DFT results

compound & space group & theory & result \\
\hline
Mg$_3$NiAs$_2$ & No. 186 & a learned potential, on a structure that the potential relaxed and DFT didn't & equilibrium volume V$_0$ from ML force field relaxation only (no DFT relaxation) 17.82 Å³ per atom; formation energy from a machine-learning potential on its own relaxed structure without DFT relaxation -0.529 eV/atom; ΔE$_{MLIP}$ vs. competing phases (MLIP-relaxed, not DFT-relaxed) 132 meV atom⁻¹ \\
Sr2PaP3 & C2/m & DFT (r2SCAN) & magnetic moment 0.00 μB/atom \\
Ac$_2$O$_2$Te & No. 139 & r2SCAN+rVV10 & bulk modulus B 68 GPa \\
TiGeO$_3$ & No. 148 & DFT (r2SCAN) & modulus of rigidity 24 GPa; elastic modulus (E) 60 GPa \\